Calculated properties

ferroelectric orthorhombic hafnium oxide, zirconium-zirconium pair (Zr_Hf–Zr_Hf), charge -1, spin 1/2, about C1 symmetry, nucleus: O with 2 Hf at 2.11 to 2.12 Å and 2 Zr at 2.20 to 2.26 Å, 2.2 Å from the atom with the most spin by hybrid DFT (HSE06) (remark: the electron may be partly the host's own) => ¹⁷O HFC principal value Aii (lowest in magnitude) -0.27 MHz, ¹⁷O principal hyperfine coupling constant (middle by magnitude) 0.87 MHz, ¹⁷O A-tensor eigenvalue of largest magnitude -18.0 MHz, core contribution to the ¹⁷O Fermi contact term 3.55 MHz